{"formula": "HCOOH adsorbed on fluorinated wurtzite ZnO(10-10), with 11.9 F per nm²", "case": "coverage 0.75 per nm², reacted: split into CHO2 (on Zn) and H (on O), 1 O-H bond opened", "xc": "r2SCAN+rVV10", "remark": "not checked against measurements; the surface is metastable, as it has a lower form; other products may be lower", "reaction energy for chemisorption from the gas, with reaction at the surface (negative = exothermic) [eV]": -1.39}
{"formula": "acetylacetone (enol) adsorbed on bare monoclinic HfO2(001)", "case": "coverage 0.95 per nm², reacted: split into C5H7O2 (on Hf) and H (on O), 1 O-H bond opened", "xc": "ωB97M-V//r2SCAN+rVV10", "remark": "the surface is metastable, as it has a lower form; other products may be lower", "reaction energy for chemisorption from the gas, with reaction at the surface (negative = exothermic) [eV]": -4.28}
{"formula": "F2 on a Ge(100)-(2×1) slab whose dimer atoms each carry one Cl", "case": "coverage 0.78 per nm², reacted: split into 2 × F (on Ge), 1 F-F bond opened", "xc": "RPBE-D3//r2SCAN+rVV10", "remark": "not checked against measurements; other products may be lower", "reaction energy for chemisorption from the gas, with reaction at the surface (negative = exothermic) [eV]": -5.72}
{"formula": "clean p(2×2) Si(100) with tilted (buckled) surface dimers and adsorbed BF3", "case": "coverage 0.85 per nm², reacted: split into BF2 (on Si) and F (on Si), 1 B-F bond opened", "xc": "r2SCAN+rVV10", "remark": "this method missed its lab check; other products may be lower", "reaction energy for chemisorption from the gas, with reaction at the surface (negative = exothermic) [eV]": -1.66}
{"formula": "NO adsorbed on 4H-SiC(0001), with one H on each top Si atom", "case": "coverage 1.02 per nm², reacted: NOH (with H from the surface, on Si)", "xc": "RPBE-D3//r2SCAN+rVV10", "remark": "not checked against measurements; other products may be lower", "reaction energy for chemisorption from the gas, with reaction at the surface (negative = exothermic) [eV]": -1.02}
{"formula": "HfCp2Cl2 adsorbed on hydroxylated monoclinic ZrO2(-111), with 4.5 bridging OH per nm²", "case": "coverage 0.75 per nm², reacted: split into HfC10H10Cl (on O) and Cl (on Zr), 1 Hf-Cl bond opened", "xc": "ωB97M-V//r2SCAN+rVV10", "remark": "not checked against measurements; other products may be lower", "reaction energy for chemisorption from the gas, with reaction at the surface (negative = exothermic) [eV]": -1.96}
{"formula": "Ta(NtBu)(NMe2)3 adsorbed on α-cristobalite SiO2(101) with 4.9 single silanols per nm²", "case": "coverage 0.61 per nm², reacted: TaC10H29N4 (with H2 from the surface, on O)", "xc": "RPBE-D3//r2SCAN+rVV10", "remark": "the same calculation in r2SCAN+rVV10 missed its lab check; other products may be lower", "reaction energy for chemisorption from the gas, with reaction at the surface (negative = exothermic) [eV]": -2.61}
{"formula": "H2Se adsorbed on a β-Si3N4(0001) surface terminated with 6.0 NH2 nm⁻² and 6.0 NH nm⁻²", "case": "coverage 0.67 per nm², reacted: split into SeH (unbound) and H (on N), 1 Se-H bond opened", "xc": "HSE06-D3//r2SCAN+rVV10", "remark": "not checked against measurements; other products may be lower", "reaction energy for chemisorption from the gas, with reaction at the surface (negative = exothermic) [eV]": -0.51}
{"formula": "F2 on clean Ir(111)", "case": "coverage 0.98 per nm², reacted: split into 2 × F (on Ir), 1 F-F bond opened", "xc": "RPBE", "remark": "the same calculation in r2SCAN+rVV10 missed its lab check", "reaction energy for chemisorption from the gas, with reaction at the surface (negative = exothermic) [eV]": -4.36}
{"formula": "AlMe2(OiPr) adsorbed on Ru(0001), with a full layer of H in fcc hollows", "case": "coverage 0.99 per nm², reacted: split into AlC4H10O (on Ru) and CH4 (with H from the surface, unbound), 1 Al-C bond opened", "xc": "r2SCAN+rVV10", "remark": "not checked against measurements; counts from the monomer, though the vapour can be largely dimers; other products may be lower", "reaction energy for chemisorption from the gas, with reaction at the surface (negative = exothermic) [eV]": -1.98}
{"formula": "HF adsorbed at the bare (100) face of cubic TaN, distorted", "case": "coverage 0.65 per nm², reacted: split into F (on Ta) and H (on Ta), 1 F-H bond opened", "xc": "vdW-DF2", "remark": "the same calculation in r2SCAN+rVV10 missed its lab check; the clean slab has a lower form in this method; the thin slab distorts; the surface is metastable, as it has a lower form", "reaction energy for chemisorption from the gas, with reaction at the surface (negative = exothermic) [eV]": -2.84}
{"formula": "Si2H6 adsorbate on a clean TiO2(101) substrate (anatase phase)", "case": "coverage 0.86 per nm², reacted: split into SiH2 (on O) and SiH4 (unbound), 1 Si-H and 1 Si-Si bonds opened and 1 Si-H bond formed", "xc": "RPBE-D3//r2SCAN+rVV10", "remark": "not checked against measurements; electrons probably enter the slab's conduction band, so it's sensitive to the cell and method; other products may be lower", "reaction energy for chemisorption from the gas, with reaction at the surface (negative = exothermic) [eV]": -1.47}
{"formula": "SiH(NMe2)3 adsorbed on bare NiAl(110)", "case": "coverage 1.08 per nm², reacted: split into SiC6H18N3 (on Al and Ni) and H (on Ni), 1 Si-H bond opened", "xc": "rev-vdW-DF2", "remark": "the same calculation in r2SCAN+rVV10 missed its lab check; other products may be lower", "reaction energy for chemisorption from the gas, with reaction at the surface (negative = exothermic) [eV]": -1.93}
{"formula": "HBr adsorbed at the bare (110) facet of InP", "case": "coverage 0.68 per nm², reacted: split into Br (on In) and H (on P), 1 Br-H bond opened", "xc": "ωB97M-V//r2SCAN+rVV10", "remark": "the same calculation in r2SCAN+rVV10 missed its lab check; other products may be lower", "reaction energy for chemisorption from the gas, with reaction at the surface (negative = exothermic) [eV]": -1.60}
{"formula": "CO(ads) on Si0.5Ge0.5(100)-(2×1)-H, with two H per dimer, one on each atom", "case": "coverage 0.82 per nm², reacted: its C on 1 Ge and 1 Si, inserted into a surface bond, and in the surface 1 Ge-Si bond opened", "xc": "ωB97M-V//r2SCAN+rVV10", "remark": "not checked against measurements; one random arrangement of the alloy; other products may be lower", "reaction energy for chemisorption from the gas, with reaction at the surface (negative = exothermic) [eV]": 0.19}
{"formula": "adsorbed NbCl5 on a bare α-Al2O3 (0001) surface", "case": "coverage 0.73 per nm², reacted: split into NbCl4 (on Al and O) and Cl (on Al), 1 Nb-Cl bond opened", "xc": "RPBE-D3//r2SCAN+rVV10", "remark": "not checked against measurements; other products may be lower", "reaction energy for chemisorption from the gas, with reaction at the surface (negative = exothermic) [eV]": -3.32}